{"compound": "HfTi2Zn3", "space_group": "P4/mmm", "method": "DFT-PBEsol", "elastic tensor component C44 [GPa]": 98.83, "ν_VRH": 0.320}
{"compound": "LuSbO4", "space_group": "C2/m", "method": "DFT-PBEsol", "static k value": 10}
{"compound": "SrAuZn2Ge", "space_group": "I4mm", "method": "DFT (r2SCAN)", "ρ_ab (phonon-limited, 300 K) [uOhm cm]": 17.83, "e-ph resistivity at room temperature (I ∥ c) [uOhm cm]": 10.19, "dimensionless electron–phonon coupling λ_el-ph": 0.366, "electron mean free path at room temperature [nm]": 11.32}
{"compound": "ordered Hg0.25Cd0.75Te", "space_group": "Pmm2", "method": "r2SCAN-L", "remark": "doubtful: it includes the strain energy of another functional's geometry", "enthalpy of formation [eV/atom]": -0.4}